Simulation summary

With r2SCAN+rVV10, we obtain for Sr2Mg2ZnAu3In4 in Cm a density of states within about 0.4 eV of the Fermi level of 0.351 states/eV per atom.

With PBEsol+DMFT, we obtain for tetragonal Mn<sub>4</sub>Co<sub>5</sub> in I4/mmm a largest lasting moment of a d shell in the paramagnet of 3.410 μB and a largest instantaneous moment of a d shell of 3.601 μB.

Calculations on rhombohedral Sr<sub>2</sub>CuO<sub>2</sub>I in R-3m (ε<sub>biax</sub> = -2.4% in the (0001) plane, all other strains zero) with sX-LDA yield a theoretical band gap of 3.66 eV.

Calculations on C3H7NO2Se in P212121 (on the lattice of C3H7NO2S) with HSE06+D3(BJ) yield an electron effective mass of 1.93 electron masses.

Calculations on monoclinic C<sub>10</sub>H<sub>10</sub>Cl<sub>4</sub>N<sub>2</sub>Pt in C2/m (at p = 3 GPa) with rVV10 yield a theoretical smallest direct gap of 0.898 eV.

Calculations on Na₃AuTe₂ in I4₁32, no. 214 (+3.6% uniaxial strain along [111]) with DFT-r2SCAN (remark: doubtful) yield a hole mass (harmonic mean over directions) of 2.116 m_e.

Calculations on trigonal Nb<sub>3</sub>Fe<sub>8</sub>Zn in P3m1 with PET-OMat-S (machine-learned potential) (remark: not the ground state) yield a lowest optical phonon at the zone centre (negative if imaginary) of 98.80 cm⁻¹.

Calculations on Ca2Co2N3 in C2/m with DFT-r2SCAN yield a magnetic moment of 0.47 μB per atom.

With DFT-r2SCAN, we obtain for tetragonal tin dioxide in I-42d a shear modulus (Hill average) of 5.84 GPa, a Young's modulus (Hill average) of 15.28 GPa, an elastic constant C11 of 33.82 GPa, an elastic constant C12 of 0.84 GPa and an elastic constant C13 of 10.53 GPa. In the lab, SnO2 (P42/mnm) shows a Young's modulus of 263 GPa (298 K). In the lab, SnO2 (rutile, P42/mnm) shows a shear modulus of 101.67 GPa (298 K, Hill average from single-crystal constants, ultrasonic pulse).

Calculations on rhombohedral CsYS<sub>2</sub> in R-3m with DFT-r2SCAN yield a hole mass (harmonic mean over directions) of 0.620 m_e.

Calculations on rhombohedral Pd<sub>4</sub>In<sub>3</sub> in R-3 with DFT-r2SCAN yield a volume of 17.1 Å³ per atom.

Calculations on hexagonal Cu<sub>3</sub>Ni in P6<sub>3</sub>/mmc with DFT-r2SCAN yield a density of states within about 0.2 eV of the Fermi level of 0.457 states/eV per atom.